MgTl2CdF6 in P4/mmm
functional: PBEsol
K_0: 71 GPa